Computed values

bare Mo(110) surface, N atom (bonded to O, and to 3 Mo of the surface) of intact adsorbed NO, surface coverage 0.89 nm⁻² / r²SCAN+rVV10 / bond length N-O 1.45 Å / shortest bond length N-Mo (to the surface) 1.98 Å / longest bond length N-Mo (to the surface) 2.21 Å / height above the adsorbate-free surface's top heavy atom 1.2 Å
gas-phase reaction Ge(NMe2)2(OiPr)2 → Ge(NMe2)(OiPr)2 + NMe2 / a collision-limit estimate on ωB97M-V//PBE0-D3(BJ) (remark: not checked against measurements) / log10 of an upper bound on the high-pressure rate constant in s⁻¹ (200 °C) -13.7 / log10 of an upper bound on the high-pressure rate constant in s⁻¹ (300 °C) -7.7 / log10 of an upper bound on the high-pressure rate constant in s⁻¹ (400 °C) -3.5
an O vacancy in amorphous In-Ga-Zn oxide (In:Ga:Zn = 1:1:2), mean over sites / HISS + transition-state theory with r²SCAN prefactors (remark: a learned potential made the glass; not checked against measurements) / log10 of the lowest-barrier hop's rate per second (charge +2, the vacancy moves, at 100 °C) 3.1 / log10 of the lowest-barrier hop's rate per second (charge +2, the vacancy moves, at 250 °C) 6.0 / log10 of the lowest-barrier hop's rate per second (charge +2, the vacancy moves, at 400 °C) 7.6
β-Si3N4 [P63/m], N on Si's site, charge +1, Cs symmetry, atom: the defect's N, with 4 N as neighbours / r2SCAN / single-atom (Einstein) wavenumber (stiffest axis, with all other atoms held) 652 cm-1 / single-atom (Einstein) wavenumber (middle axis, with all other atoms held) 651 cm-1 / single-atom (Einstein) wavenumber (softest axis, with all other atoms held) 595 cm-1
pristine Ru(0001), tricarbonyl(1,3-cyclohexadiene)ruthenium adsorbed on a full inhibitor layer of butylphosphonic acid (bound by BuPO3H2 → PC4H10O3* + ½ H2; 5.7 per nm²), less one molecule per cell,, simulation cell cross-section 1.57 nm² / r²SCAN+rVV10 (remark: the reference layer relaxed to a lower form) / shortest distance from the molecule's O to an inhibitor's H 2.59 Å / height of the precursor's Ru above the undisturbed layer's top heavy atom 1.2 Å / net Bader charge of the adsorbed molecule -0.01 e
a-InGaZnO4 obtained at a quenching rate of 3 K ps⁻¹, In atom (bonded to 6 O; 3.57 Å from the defect) at interstitial H (charge -1; as H on metal; nearest metals Zn at 1.6 Å, Ga at 2.0 Å, Zn at 2.2 Å, Zn at 2.8 Å and Ga at 2.9 Å) / HSE06 on r²SCAN geometries (remark: such values missed their lab check, which had only other elements; a learned potential made the glass; usually not the lowest form at this charge) / quadrupole coupling C_Q of ¹¹⁵In 189 MHz
SiO2/Si(110) interface, Si atom (bonded to 3 Si at 2.33 to 2.34 Å; 0.0 Å from the defect's centre; 0.8 Å into the Si from the interface) at a Si dangling bond (backed by three Si, a centre of the Pb family) (charge 0; spin moment 1 μB; 0.8 Å into the Si from the interface) in a stack / HSE06 (remark: one small model of the interface) / intrinsic-atomic-orbital (IAO) charge of Si (ground state) -0.09 e
gas-phase reaction SiH3(NsBu2) + NH3 → SiH3(NH2) + HNsBu2 / ωB97M-V//PBE0-D3(BJ) (remark: not checked against measurements; the barrier from the reactants' complex may be much higher) / activation enthalpy at 298 K (one step, from separated reactants) 116.5 kJ/mol / Gibbs energy of activation at 298 K and 1 bar (one step, from separated reactants) 169 kJ/mol / Gibbs energy of activation at 500 K and 1 bar (one step, from separated reactants) 204 kJ/mol / Gibbs energy of activation at 700 K and 1 bar (one step, from separated reactants) 238 kJ/mol
amorphous In-Ga-Zn-O (In:Ga:Zn = 1:3:2), H atom (neighbours Zn at 1.80 Å (which has 3 O); nearest O at 2.08 and 2.75 Å) with the most spin in its sphere at an O vacancy holding two H (charge +1; as two H on metals; the missing O was bonded to 1 In, 1 Ga and 2 Zn; nearest metals Ga at 1.7 Å, Zn at 1.9 Å, Zn at 2.3 Å, In at 2.8 Å and Zn at 3.5 Å) / r2SCAN (remark: a learned potential made the glass; this form is never the stable one in HSE06) / isotropic ¹H hyperfine coupling 1093 MHz / principal ¹H hyperfine value (smallest in size) 1088 MHz / principal ¹H hyperfine value (middle in size) 1093 MHz / principal ¹H hyperfine value (largest in size) 1098 MHz
diamond cubic Si [Fd-3m], interstitial Ca, net spin 1 μB at charge +1 and 2 μB at charge 0 / HSE06 (remark: the spin is unsure; depends on the cell's size; such values missed their lab check) / relaxation energy (charge +1, from the geometry of charge 0) 0.02 eV / Huang Rhys factor (charge +1, from the geometry of charge 0) 0.61 / effective phonon energy (charge +1, along the +1/0 configuration coordinate) 29 meV / relaxation energy (charge 0, from the geometry of charge +1) 0.01 eV / Huang Rhys factor (charge 0, from the geometry of charge +1) 0.53 / effective phonon energy (charge 0, along the +1/0 configuration coordinate) 26 meV
otherwise H-covered GaN(0001)-(2×2) N-adatom surface, reaction NH2* + H* → NH3(g) (recombinative desorption) at an adatom and the nearest rest atom (N-H and Ga-NH2), periodic surface cell, 1.05 nm² / r²SCAN+rVV10 / Bader charge of the reacting Ga atom at the transition state 1.68 e / Bader charge of the reacting H atom at the transition state 0.48 e
gaseous Ru(C2H5)Cl(CO)2 / ωB97X-D3(BJ) / dipole moment 3.84 D
aqueous cleavage of the In-O bond of In(OH)2(H2O)-OIn(OH)2(H2O) (a cluster model of In2O3) by oxalic acid, 1 M etchant, 3 more waters treated explicitly, bond from the metal to the incoming group forms first / r²SCAN-D4/SMD//B3LYP-D4 (remark: this method missed its lab check; the change with temperature is unreliable; rough, as its top isn't a saddle; the metal has fewer neighbors than in many solids, so may react far more easily than its film; the metal may hold too few waters; ωB97M-V's barriers on metals are below measured ones; forms with a further bridge, which can be much lower, were left out) / log10 of the Eyring rate per bond in s⁻¹ (80 °C, 1 mol/L of etchant) 5.0
substitutional S on the Se site in freestanding InSe monolayer / HSE06 / most stable charge with Fermi level in mid gap 0.00 e / only stable charge 0.00 e
amorphous SiO2 film surface with an areal OH density of 4.1/nm², reaction Hacac → acac* + H* (by O-H scission, opening one of the surface's Si-O bonds; Hacac = acetylacetone (enol)), simulation cell cross-section 1.45 nm² / optB88-vdW//r²SCAN+rVV10 (remark: r2SCAN+rVV10 missed its lab check on barriers; one patch of a glass that a learned potential made; the slab has a lower form) / activation barrier (from the adsorbed state) 1.42 eV / transition-state energy (relative to the separated reactants) 0.10 eV
tetragonal PbTiO3(001) film (space group P4mm) between two short-circuited RuO2-terminated SrRuO3(001) electrodes, film: 17 cation layers, termination: PbO, biaxial strain: -2%, electrodes: SrRuO3 (cubic perovskite) strained to the film, model: abrupt single-domain / RPBE on r²SCAN+rVV10 geometries (remark: the same calculation in r2SCAN+rVV10 missed its lab check; sensitive to spin; carriers spilled into the film in r2SCAN+rVV10, so barriers and fields reflect a pinned band edge, not the interface; includes any change in the interface's bonding) / change in the electron barrier on polarization switching (pointing away from the electrode minus toward it) 1.61 eV